Computed values

According to PBE+D3(BJ), ScSe in P-3m1, trigonal (+2% biaxial strain in the (0001) plane) has an a of 3.834 Å, a c lattice constant of 20.97 Å, a mass per unit volume of 4.626 g/cm³, an avg. NN distance r_NN of 2.668 Å, a minimum first-shell distance around Se of 2.602 Å and a maximum distance from Se to its first-shell neighbors of 2.818 Å. According to r2SCAN, CdMgC2S6 in R-3 (+1% biaxial strain in the (0001) plane, other dimensions held) has an avg. NN distance r_NN of 1.901 Å, a minimum first-shell distance around Mg of 2.615 Å and a maximum distance from Mg to its first-shell neighbors of 2.615 Å. According to Stillinger-Weber (force field), CdHgSe2 in P3m1, trigonal (-4.5% biaxial strain in the (11-20) plane) has a wavenumber of the lowest-lying optical phonon at the Brillouin zone centre (negative if imaginary) of 57.66 cm⁻¹. According to rVV10, Ti3AlB in Pm-3m (on the lattice of Ti3AlC) has a near-Fermi-level density of states (DOS, window half-width ≈ 0.2 eV) of 0.569 states/eV per atom. At the PBE+D3 level, Li2Ca4HgCd in R-3m, rhombohedral shows a cell volume per atom of 28 Å3/atom. At the SevenNet-0 (machine-learned potential) level, HfVMo2N4 in Pmm2, orthorhombic shows a cell volume per atom of 10 Å3/atom. At the PBE+D3(BJ) level, NaAsSe2 in R-3m shows an elastic tensor component C33 of 69.10 GPa, an elastic tensor component C44 of 30.54 GPa, a Poisson's ratio from the Hill-averaged bulk and shear moduli of 0.238, a v_L (polycrystal) of 4.281 km/s, a polycrystalline transverse sound velocity of 2.511 km/s and an elastic Debye temperature θ_D of 294.0 K. At the PBE level, FeNi5 in P-3m1 (at 2 GPa) shows a cell volume per atom of 11 Å3/atom. At the RPBE level, Fe6GeSi in P4/mmm, tetragonal shows a magnetic moment per atom of 1.6 μB per atom. At the PBEsol level, fluorite IrO2 in Fm-3m (remark: doubtful: the cell is unstable against strain in DFT) shows an elastic tensor component C11 of 520.3 GPa, an elastic tensor component C12 of 211.9 GPa and an elastic tensor component C44 of -27.40 GPa. At the GLLB-SC level, Ca2WMoO8 in C2 (+1% biaxial strain in the (010) plane) shows a hole eff. mass (directional harmonic avg.) of 4.340 mₑ. At the PBEsol level, Ba2TiPbO6 in I4/m (on the lattice of Ba2ZrPbO6) shows a wavenumber of the lowest-lying optical phonon at the Brillouin zone centre (negative if imaginary) of 26.56 cm⁻¹. According to PBE, GaBi in P4/nmm, tetragonal has a near-Fermi-level density of states (DOS, window half-width ≈ 0.4 eV) of 0.337 states/eV per atom. According to PBE+D3(BJ), Al4TeSe2S in P3m1, trigonal (remark: doubtful) has a c lattice constant of 16.31 Å. At the PBE level, a sheet of Hf2ZrS6 (+0.75% biaxial strain in its plane) shows a valence band maximum below the vacuum level of 6.4 eV. At the PET-MAD-S 1.6 (machine-learned potential) level, Nb2Mo2CAs3 in P3m1, trigonal shows a wavenumber of the lowest-lying optical phonon at the Brillouin zone centre (negative if imaginary) of 97.43 cm⁻¹. According to optB88-vdW, TiGe2 in I4/mmm, tetragonal has an enthalpy of formation of -0.2 eV atom⁻¹. According to r2SCAN, 6H-GeC in P63mc (started as P63mc) has an energy per atom referenced to the P3m1 structure of -0.53 meV atom⁻¹. According to CHGNet 0.3.0+D3(BJ) (machine-learned potential), LaSb5O12 in R-3m (+2.4% biaxial strain in the (0001) plane, other dimensions held) has an E_strain of 9.888 meV atom⁻¹ and a mean in-plane normal stress in the tension-positive convention of 4.254 GPa. At the PBE+D3(BJ) level, LiAlI4 in I41md, tetragonal shows an enthalpy of formation of -1.0 eV atom⁻¹. According to r2SCAN, HfSi in Cmmm, orthorhombic has an enthalpy of formation of -0.4 eV atom⁻¹. When HfSi (Pnma) is measured, the formation enthalpy is -142.26 kJ/mol. According to vdW-DF-C09, W2Ta2Se7Te in P3m1, trigonal (remark: doubtful: it includes the strain energy of another functional's geometry) has an enthalpy of formation of -0.6 eV atom⁻¹. At the PW91 level, SiGeO4 in P21 (-1.5% biaxial strain in the (001) plane) shows a computed minimum direct energy gap of 4.249 eV. At the PBEsol level, KNbS3 in R3m, rhombohedral shows a computed band gap of 0.4 eV.